Calculations on ClF₃ on clean Rh(111) (coverage 1.01 per nm², reacted: split into Cl (on Rh) and 3 × F (on Rh), 3 Cl-F bonds opened) with vdW-DF2 yield a shortest Cl_ads–Rh_surf bond distance of 2.54 Å.
With rev-vdW-DF2, we obtain for Al/Rh-terminated RhAl(110) with adsorbed Al(CH₃)₂ClF a smallest bond length between Cl of the adsorbate and Rh of the surface of 2.54 Å, a smallest bond length between F of the adsorbate and Al of the surface of 1.87 Å, a max. Al-C bond length (adsorbate) of 1.96 Å, an Al-Cl bond length of the adsorbed species of 2.28 Å and an Al-F bond length of the adsorbed species of 1.81 Å.